rev-vdW-DF2 predicts that the reaction Al(CH3CH(CH2)CH3)3F* + ZrF3* → Al(CH3CH(CH2)CH3)2F* + Zr(CH3CH(CH2)CH3)F3* on Al-terminated D023-ZrAl3(110) (remark: the barrier may be too low, as DFT didn't follow the whole path) has an Al–C distance in the transition state, breaking bond of 2.09 Å, a length of the forming C-Zr bond in the transition state of 2.78 Å, a magnitude of the TS imaginary frequency with the slab atoms held fixed of 36 cm-1, a net Bader charge on the adsorbate in the activated complex of -1.94 e and a ΔZPE‡ (forward) of 0.00 eV.
rev-vdW-DF2 gives the reaction Al(C2H5)3* → Al(C2H5)2* + C2H5* on Al/Sc-terminated Al3Sc(111) precovered with 2.5 Me-amd per nm² (2.03 nm² cell, Me-amd: N,N'-dimethylacetamidinate) (remark: the layer rearranges into a higher form than its reference, and a lower one may exist) an Al–C distance in the transition state, breaking bond of 2.52 Å, a magnitude of the TS imaginary frequency with the slab atoms held fixed of 149 cm-1, a net Bader charge on the adsorbate in the activated complex of -1.00 e and a ΔZPE‡ (forward) of -0.04 eV.
rev-vdW-DF2 predicts that the reaction Al(C2H5)2(acac)* → Al(C2H5)(acac)* + C2H5* on Al/Cu-terminated η2-CuAl(001) (axes b < c < a) (acac: acetylacetonate) (remark: the saddle has no imaginary mode on a rigid slab) has an Al–C distance in the transition state, breaking bond of 2.14 Å, a net Bader charge on the adsorbate in the activated complex of -1.52 e and a ΔZPE‡ (forward) of 0.00 eV.
rev-vdW-DF2 gives the reaction Al(CH3CH(CH2)CH3)Cl* → AlCl* + CH3CH(CH2)CH3* on Al/Cu-terminated θ-CuAl2(101) an Al–C distance in the transition state, breaking bond of 2.48 Å, a magnitude of the TS imaginary frequency with the slab atoms held fixed of 61 cm-1, a net Bader charge on the adsorbate in the activated complex of -0.22 e and a ΔZPE‡ (forward) of -0.02 eV.